{"compound": "α-Al2O3", "space_group": "R-3c", "system": "C on O's site next to interstitial Cu, charge +1, spin 1, about C1 symmetry, nucleus: O with 4 Al at 1.92 to 2.07 Å and 1 Cu at 2.10 Å, 2.8 Å from the atom with the most spin", "method": "hybrid DFT (HSE06)", "isotropic part of the ¹⁷O hyperfine tensor [MHz]": -20.0, "axial component of the ¹⁷O hyperfine tensor, (A∥ − A_iso)/2 [MHz]": -4.86, "oxygen-17 quadrupole coupling constant (QCC) [MHz]": 1.81, "quadrupole asymmetry parameter": 0.26, "net spin within the atom's Voronoi cell [electrons]": 0.056, "site-projected net spin of s character (PAW sphere) [electrons]": 0.005}
{"compound": "periclase (magnesium oxide)", "system": "Na_Mg–B_Mg complex, charge -1, spin 1/2, about Cs symmetry, nucleus: O with 6 Mg at 2.05 to 2.12 Å, 4.2 Å from the atom with the most spin, mean of 2 alike", "method": "PBEsol on HSE06 geometries", "isotropic part of the ¹⁷O hyperfine tensor [MHz]": -16.2, "axial component of the ¹⁷O hyperfine tensor, (A∥ − A_iso)/2 [MHz]": -0.29, "oxygen-17 quadrupole coupling constant (QCC) [MHz]": -0.28, "net spin within the atom's Voronoi cell [electrons]": 0.005}
{"compound": "polar orthorhombic hafnium oxide", "space_group": "Pca21", "system": "Ta_Hf–Al_Hf complex, charge -1, spin 1/2, about C1 symmetry, nucleus: O with 1 Ta at 2.04 Å and 2 Hf at 2.10 to 2.15 Å, 2.04 Å from the atom with the most spin", "method": "r2SCAN on HSE06 geometries", "remark": "the electron may be partly the host's own; in a test radical the isotropic part was over 25% off the all-electron value", "isotropic part of the ¹⁷O hyperfine tensor [MHz]": -0.77, "axial component of the ¹⁷O hyperfine tensor, (A∥ − A_iso)/2 [MHz]": -3.72}
{"compound": "monoclinic gallium oxide", "system": "Br_O center, charge +2, spin 1/2, on the O site with 3 Ga at a mean 1.91 Å, about C1 symmetry, nucleus: O with 3 Ga at 1.93 to 2.16 Å, with the most spin", "method": "DD-PBE0 on HSE06 geometries", "remark": "this charge is never the stable one", "isotropic part of the ¹⁷O hyperfine tensor [MHz]": -74.2, "axial component of the ¹⁷O hyperfine tensor, (A∥ − A_iso)/2 [MHz]": -104, "oxygen-17 quadrupole coupling constant (QCC) [MHz]": -9.60, "net spin within the atom's Voronoi cell [electrons]": 0.656}
{"compound": "monoclinic ZrO2", "space_group": "P21/c", "system": "vanadium (V, which isn't a vacancy) on Zr's site, charge +2, spin 1/2, about C1 symmetry, nucleus: O with 1 V at 1.71 Å and 2 Zr at 2.28 to 2.45 Å, 2.6 Å from the atom with the most spin", "method": "r2SCAN on HSE06 geometries", "remark": "a lower, rearranged state exists; in a test radical the isotropic part was over 25% off the all-electron value", "isotropic part of the ¹⁷O hyperfine tensor [MHz]": -4.85, "axial component of the ¹⁷O hyperfine tensor, (A∥ − A_iso)/2 [MHz]": -4.29}